Computed values

rev-vdW-DF2 run on dissociation of SiBr2* into SiBr* and Br* on the Si-terminated HfSi(210) surface (lattice parameters b < c < a) (remark: not checked against measurements) finished: reaction energy (each species adsorbed separately) = -0.21 eV